We ran DFT-PBE on Mo4GaTe8 (F-43m) (+2% biaxial strain in the (001) plane) (remark: doubtful: the average over energy may be far from the value at the Fermi level itself, and can even change the other way) and found that its density of states within about 0.4 eV of the Fermi energy is 0.391 states/eV per atom and its spin polarization near the Fermi level is -24.67 %.
We ran DFT (r2SCAN) on Co1 Mn1 Pd1 (I4mm) and found that its density of states within about 0.4 eV of the Fermi energy is 0.801 states/eV per atom and its max. atomic spin moment ms is 3.465 Bohr magnetons.
We ran DFT (r2SCAN) on C3 Hf2 Mo1 (P63mc) (+4.5% uniaxial strain along [11-20]) and found that its density of states within about 0.4 eV of the Fermi energy is 0.613 states/eV per atom.
When C1 Hf2 N1 (Pm) is calculated with TPSS, the density of states within about 0.4 eV of the Fermi energy is 0.218 states/eV per atom.
When Hf2RuN3 (P-3m1) is calculated with revPBE, the density of states within about 0.4 eV of the Fermi energy is 0.214 states/eV per atom.
When C2 La4 N5 (C2/m) (on the lattice of La4B2N5) is calculated with DFT-PBE, the density of states within about 0.4 eV of the Fermi energy is 0.281 states/eV per atom.
We ran DFT (LDA) on Au1 In2 Ni1 (P2/m) and found that its density of states within about 0.4 eV of the Fermi energy is 0.374 states/eV per atom.
We ran DFT-PBE on Pt1 Sb4 (Ccce) and found that its density of states within about 0.4 eV of the Fermi energy is 0.565 states/eV per atom.
We ran DFT-PBE on B2 MgSc (Pm-3m) (started as CsCl type) and found that its density of states within about 0.4 eV of the Fermi energy is 1.083 states/eV per atom and its relative energy E_rel vs. the CuPt-type polymorph is -49.89 meV per atom.
When Mo1 N6 Ta5 (P-31m) is calculated with DFT (LDA), the density of states within about 0.4 eV of the Fermi energy is 0.300 states/eV per atom.
We ran DFT-PBEsol on InLi7O4 (Pmmm) and found that its density of states within about 0.4 eV of the Fermi energy is 0.231 states/eV per atom.
When Hf1 Nb2 O8 Zr1 (Amm2) is calculated with DFT (r2SCAN), the density of states within about 0.4 eV of the Fermi energy is 0.566 states/eV per atom.
We ran DFT-PBEsol on Ta5Ge3 (I4/mcm) and found that its density of states within about 0.4 eV of the Fermi energy is 0.380 states/eV per atom.
We ran AM05 on Hf1 Se8 Ti2 V1 (P2) and found that its density of states within about 0.4 eV of the Fermi energy is 0.431 states/eV per atom, its spin polarization near the Fermi level is 54.37 % and its max. atomic spin moment ms is 0.992 Bohr magnetons.
We ran LAK on WSb2 (Pnnm) and found that its density of states within about 0.4 eV of the Fermi energy is 0.633 states/eV per atom.
When Mo2 Si4 Ta3 Zr3 (Amm2) (+2.4% shear strain between [100] and [001]) is calculated with DFT (r2SCAN), the density of states within about 0.4 eV of the Fermi energy is 0.602 states/eV per atom, the strain energy Es is 4.302 meV per atom and the stress in shear is 3.440 GPa.